First-principles data

Task: estimate the HISS result for nitrogen substituting for oxygen together with added fluorine near the amorphous HfO₂/amorphous In₂O₃ interface (0.6 Å into the amorphous In2O3 from interface 1) (remark: one site in one model; includes a wider rearrangement of the stack; its depth differs with its charge; not checked against measurements).
Answer: binding energy (positive if bound) relative to a free F atom (charge +1 before and after) 3.89 eV and binding energy (positive if bound) relative to a free F atom (charge 0 before and after) 3.72 eV

Q: What does PBEsol ΔSCF on r2SCAN+rVV10 geometries give for a C atom (bonded to H and 2 C, and to Pd of the surface) of intact adsorbed Ru(EtCp)2 on pristine palladium (111) substrate (coverage 0.95 per nm²) (remark: not checked against measurements; partly dissociated, with a bond stretched by over 18%)?
A: The core-level C 1s binding-energy shift (relative to C bonded to H, 2 C and Ru in gaseous Ru(EtCp)2, 1.43, 1.43 and 2.18 Å from its heavy neighbours, after adding the adsorbate-free surface's work function) is -0.65 eV.

Q: What does rev-vdW-DF2 give for a bilayer of ZrSSe (S-Zr-Se from the bottom) on ZrS2 midway between AbC AcB and AbC BaC stacking (sites lettered from the bottom, anions in capitals, strained to a common lattice) (remark: not checked against measurements)?
A: The electrostatic potential step (vacuum above minus below) is -15.8 mV.

Q: What does optB86b-vdW give for a GaSe/HfSSe van der Waals heterostructure with GaSe below and HfSSe above, AbbA BcA stacked, HfSSe sequence S-Hf-Se from the bottom (sites lettered from the bottom, anions in capitals, strained to a common lattice) (remark: not checked against measurements; sensitive to the choice of valence shells)?
A: The interlayer spacing between the facing atomic planes is 3.106 Å.

Q: What does r2SCAN meta-GGA give for Mo on Al's site in alpha-Al2O3 (space group R-3c) (net spin 3 μB at charge 0 and 2 μB at charge -1) (remark: this method missed its lab check)?
A: The transition level above valence band (0/-1) is 5.98 eV and the transition level below conduction band (0/-1) is 1.17 eV.

Task: estimate the r2SCAN meta-GGA result for Ge at the (10-13)[1-210] symmetric tilt grain boundary in hcp Ru (one solute atom per 0.67 nm²) (remark: only its sign was checked against measurements; the host has moments that may be an artifact).
Answer: Rice-Wang change in the work of separation per solute atom (negative if embrittling) (solute at its most stable site on either fracture surface) -1.49 eV and change in the work of separation per area (solute at its most stable site on either fracture surface) -0.36 J/m²

Task: estimate the r2SCAN meta-GGA result for Ti on Hf's site next to interstitial H in HfSiO4 (space group I41/amd) (charge +1) (remark: such values missed their lab check, which had only other elements).
Answer: initial-state Hf 4f binding-energy shift from the perfect crystal (one atom 3.2 Å from the defect's centre) 0.37 eV

Task: estimate the r2SCAN meta-GGA result for a Cl substitutional on C complexed with a vanadium substitutional on Si in 4H-silicon carbide (on the quasi-cubic site of C and the quasi-cubic site of Si, net spin 2 μB at charge +2 and 3 μB at charge +1) (remark: the spin is unsure; from an extrapolated curve; such barriers missed their lab check, and real ones can be far lower).
Answer: classical capture barrier from the configuration-coordinate curves (hole capture at charge +1) 0.55 eV

Q: What does rev-vdW-DF2//r2SCAN+rVV10 give for the removal of one surface atom as GeCl4(g) on Ge(110) with one H on every top Ge atom after H→Cl exchange of 6.6 per nm² (1.36 nm² cell) (remark: not checked against measurements; an upper bound)?
A: The removal energy (at the easiest site found, with any ligands taken from the surface) is 2.30 eV.

Task: estimate the RPBE result for Si interface diffusion at the Rh(111) ∥ α-quartz SiO₂(0001) CSL interface (O-terminated) (matched at 13:4 surface cells, rotated by 13.9°, SiO2 strained by -1.5% and -1.5%) (remark: the same calculation in r2SCAN missed its lab check; an idealized interface).
Answer: energy of the substitutional Si above the most stable state of Si there 0.00 eV and energy of the pair of substitutional Si and a vacancy on Rh sites above the most stable state of Si there 2.12 eV

Task: estimate the HSE06 hybrid DFT result for a regular Si-Si bond with added O near the interface of SiO₂ on Si₀.₅Ge₀.₅(001) strained to Si (1.6 Å into the Si0.5Ge0.5 from interface 1) (remark: one site in one model; not checked against measurements).
Answer: passivation reaction energy (negative if exothermic) exchanging atoms with O2 molecules (Fermi level at mid-gap of Si0.5Ge0.5) -4.34 eV and passivation reaction energy (negative if exothermic) from H2O, releasing H2 (Fermi level at mid-gap of Si0.5Ge0.5) -1.72 eV

Task: estimate the HSE06 ΔSCF on r2SCAN+rVV10 geometries result for an F atom (bonded to B, and to Hf of the surface; one of 2 alike) of intact adsorbed BF3 on amorphous HfO2 with 6.7 F per nm² (coverage 0.84 per nm²) (remark: not checked against measurements; one small patch, and a learned potential made the glass; the surface is metastable, as it has a lower form).
Answer: core-level F 1s binding-energy shift (relative to F bonded to B in gaseous BF3) -2.93 eV